CsCu$_{3}$S$_{2}$ (P$\bar{3}$m1, trigonal), interstitial H atom ($\mathrm{H_{i}}$) by r²SCAN+rVV10, against HSE06's band edges -> donor ionisation energy (E$_{C}$ − E$_{D}$) 2.22 eV, acceptor level of interstitial hydrogen above the valence-band maximum 1.56 eV, depth of the defect's deepest level from the nearer band edge 1.04 eV
Li$_{2}$MgS$_{2}$ (P$\bar{3}$m1, trigonal), P atom occupying a S lattice site (PS) by r²SCAN+rVV10, against HSE06's band edges -> donor ionisation energy (E$_{C}$ − E$_{D}$) 4.00 eV, acceptor ionization energy of the dopant 1.47 eV, depth of the defect's deepest level from the nearer band edge 1.47 eV
NaAcPo$_{2}$ (R$\bar{3}$m, rhombohedral), interstitial H atom ($\mathrm{H_{i}}$) by r²SCAN+rVV10, against HSE06's band edges -> donor ionisation energy (E$_{C}$ − E$_{D}$) 1.26 eV, acceptor level of interstitial hydrogen above the valence-band maximum 0.67 eV, depth of the defect's deepest level from the nearer band edge 0.67 eV
KGeBr$_{3}$ (R3c, rhombohedral), interstitial H atom ($\mathrm{H_{i}}$) by r²SCAN+rVV10, against HSE06's band edges -> donor ionisation energy (E$_{C}$ − E$_{D}$) 2.34 eV, acceptor level of interstitial hydrogen above the valence-band maximum 0.73 eV, depth of the defect's deepest level from the nearer band edge 0.73 eV
BaMg$_{2}$Sb$_{2}$ (Pnma, orthorhombic), interstitial H atom ($\mathrm{H_{i}}$) by r²SCAN+rVV10, against HSE06's band edges -> donor ionisation energy (E$_{C}$ − E$_{D}$) 0.84 eV, acceptor level of interstitial hydrogen above the valence-band maximum 0.45 eV, depth of the defect's deepest level from the nearer band edge 0.45 eV
BAs (R3m), interstitial H by r²SCAN, against HSE06's band edges -> donor ionisation energy (E$_{C}$ − E$_{D}$) 1.36 eV, acceptor level of interstitial hydrogen above the valence-band maximum 0.49 eV, depth of the defect's deepest level from the nearer band edge 0.49 eV
KBeSb (P63/mmc), interstitial H by r²SCAN+rVV10, against HSE06's band edges -> donor ionisation energy (E$_{C}$ − E$_{D}$) 1.24 eV, acceptor level of interstitial hydrogen above the valence-band maximum 0.16 eV, depth of the defect's deepest level from the nearer band edge 0.16 eV
Ca$_{2}$BiI (P6$_{3}$/mmc, hexagonal), interstitial H atom ($\mathrm{H_{i}}$) by r²SCAN+rVV10, against HSE06's band edges -> donor ionisation energy (E$_{C}$ − E$_{D}$) 1.33 eV, acceptor ionisation energy (E$_{A}$ − E$_{V}$) 0.31 eV, depth of the defect's deepest level from the nearer band edge 0.31 eV